DFT results

unsupported 6-cation-layer (001) slab cleaved from ferroelectric o-HfO2 (Pca21), polar axis c, 1×2 cell, with 2 × (OH⁻ added on the positive face and H⁺ added on the negative face), doped with 1 N for O and 1 F for O per 52 Å² cell, dopants in the outermost cation layer at the polarization's positive face by LDA on r2SCAN+rVV10 geometries (remark: the same calculation in r2SCAN+rVV10 missed its lab check; includes a lasting rearrangement of the host) -> segregation energy from the film's middle (negative if favorable) -1.075 eV per N
free-standing (101) slab of tetragonal (P42/nmc) Hf0.5Zr0.5O2 with 6 cation layers, indexed on a 3.6 × 3.6 × 5.2 Å cell, Hf and Zr in alternate planes, bare, doped with 2 N for O and 1 O vacancy per 45 Å² cell, dopants in the outermost cation layer by r2SCAN on r2SCAN+rVV10 geometries (remark: the same calculation in r2SCAN+rVV10 missed its lab check; the doped film is only metastable; the doped film is only metastable with the dopants in the middle) -> segregation energy from the film's middle (negative if favorable) -0.351 eV per N